{"formula": "F on O's site in amorphous In-Ga oxide (In:Ga = 1:1)", "case": "charge +1, as a fluoride ion, with F bonded to Ga at 1.99 Å, In at 2.31 Å, In at 2.34 Å", "xc": "DFT (r2SCAN)", "remark": "a learned potential made the glass", "highest harmonic vibrational frequency of the defect atoms (host fixed) [1/cm]": 339, "Bader charge of that F [e]": -0.79}
{"formula": "F-for-O substitution in amorphous In-Zn oxide with 1 In to every 2 Zn", "case": "charge -1, as a fluoride ion, with two electrons trapped near it, with F bonded to Zn at 2.01 Å, In at 2.19 Å, Zn at 2.24 Å", "xc": "DFT (r2SCAN)", "remark": "a learned potential made the glass; in a larger cell the conduction band may take its electrons", "highest harmonic vibrational frequency of the defect atoms (host fixed) [1/cm]": 337, "Bader charge of that F [e]": -0.81}
{"formula": "substitutional fluorine impurity (F_O) in amorphous Ga2O3", "case": "charge -1, as a fluoride ion, with two electrons trapped near it, with F bonded to Ga at 1.80 Å, Ga at 2.12 Å", "xc": "DFT (r2SCAN)", "remark": "a learned potential made the glass; the ion has left its site, so it's more like an interstitial near a neutral vacancy", "highest harmonic vibrational frequency of the defect atoms (host fixed) [1/cm]": 559, "Bader charge of that F [e]": -0.78}
{"formula": "one F atom replacing one O atom in amorphous In-Ga-Zn oxide (In:Ga:Zn atomic ratio 3:2:1)", "case": "charge +1, as a fluoride ion, with F bonded to Ga at 1.94 Å, Ga at 1.99 Å", "xc": "DFT (r2SCAN)", "remark": "a learned potential made the glass", "highest harmonic vibrational frequency of the defect atoms (host fixed) [1/cm]": 388, "Bader charge of that F [e]": -0.79}
{"formula": "substitutional fluorine impurity (F_O) in amorphous InGaZnO4", "case": "charge -1, as a fluoride ion, with two electrons trapped near it, with F bonded to Zn at 1.99 Å, In at 2.15 Å", "xc": "DFT (r2SCAN)", "remark": "a learned potential made the glass", "highest harmonic vibrational frequency of the defect atoms (host fixed) [1/cm]": 424, "Bader charge of that F [e]": -0.80}
{"formula": "F-for-O substitution in amorphous In-Ga oxide with 1 In to every 2 Ga", "case": "charge +1, as a fluoride ion, with F bonded to Ga at 1.98 Å, Ga at 2.01 Å, Ga at 2.32 Å", "xc": "DFT (r2SCAN)", "remark": "a learned potential made the glass", "highest harmonic vibrational frequency of the defect atoms (host fixed) [1/cm]": 386, "Bader charge of that F [e]": -0.80}
{"formula": "interstitial O in amorphous In-Zn oxide (In:Zn = 1:1)", "case": "charge -2, as an oxide ion, with O bonded to Zn at 1.99 Å, In at 2.14 Å, In at 2.33 Å, In at 2.40 Å", "xc": "DFT (r2SCAN)", "remark": "a learned potential made the glass", "highest harmonic vibrational frequency of the defect atoms (host fixed) [1/cm]": 460, "Bader charge of that O [e]": -1.30}
{"formula": "Cl-for-O substitution in amorphous In-Ga oxide with 1 In to every 5 Ga", "case": "charge +1, as a chloride ion, with Cl bonded to Ga at 2.31 Å, Ga at 2.56 Å, Ga at 2.67 Å", "xc": "DFT (r2SCAN)", "remark": "a learned potential made the glass; a lower form of another sort isn't counted", "highest harmonic vibrational frequency of the defect atoms (host fixed) [1/cm]": 319, "Bader charge of that Cl [e]": -0.68}